DFT results

Compound	System	Method	Remark	Result
Si dangling bond (backed by three Si) near the interface of HfO2/SiO2 on Si(001) (model 2)	distance from interface 1 0.8 Å, within Si, upper (001) face adjoining SiO2	HSE06	one site in one model	net spin magnetic moment in charge state -1 0.00 μB; shortest bond distance from the Si atom, to a neighboring Si, charge state -1 2.348 Å; Q(Si) from IAO analysis, charge state -1 -0.32 e
gaseous SnF(NH2)	name: amidofluorotin	ωB97M-V//ωB97X-D3(BJ)	not checked against measurements	VIE 9.86 eV; adiabatic ionization energy (AIE) 9.06 eV; vertical EA 0.22 eV; adiabatic electron affinity 0.54 eV; first VDE of the corresponding monoanion 1.06 eV
wurtzite CoO(0001) with 5.7 bridging OH per nm² (a model of cobalt's native oxide)	reaction O-H* + MoO2Cl2 → O-MoO2Cl* + HCl at a full inhibitor layer of acetic acid (bound by AcOH + OH* → C2H3O2* + H2O; 5.7 per nm²), less one molecule per cell,, 1.40 nm² cell, gas at 10 Pa	transition-state theory on optB88-vdW//r²SCAN+rVV10	not checked against measurements; a higher saddle may lie on the way; this method nearly closes the oxide's gap; with estimated vibrations	log10 of the site-normalised net rate (s⁻¹) at 250 °C, parallel reactions not considered 4.2; log10 of the site-normalised net rate (s⁻¹) at 400 °C, parallel reactions not considered 4.2; log10 of the site-normalised net rate (s⁻¹) at 550 °C, parallel reactions not considered 4.1
chlorinated α-Al2O3(0001), with 5.1 terminal Cl and 5.1 bridging OH per nm²	etch step *AlCl + *OH + HF(g) + HF(g) → *AlCl-F + HF(g) + H2O(g) (HF turning OH into H2O, with a second HF as the proton's relay), 1.37 nm² cell	HSE06-D3(BJ)//r²SCAN+rVV10	not checked against measurements	E_act (adsorbed reactants → TS) 1.47 eV; barrier height relative to the separated reactants 0.63 eV